First-principles data

r2SCAN gives a Ga atom (bonded to 4 O; to 5 O without the defect; 2.32 Å from the defect) at an O vacancy (charge +2; the missing O was bonded to 3 In and 1 Ga; nearest metals In at 2.2 Å, In at 2.3 Å, Ga at 2.3 Å, In at 2.7 Å and In at 3.4 Å) in amorphous InGaZnO4 (cooled at 270 K/ps) (remark: such values missed their lab check; a learned potential made the glass; the structure isn't a minimum in HSE06) a quadrupole coupling C_Q of ⁷¹Ga of 23.1 MHz and a field-gradient asymmetry η of 0.28.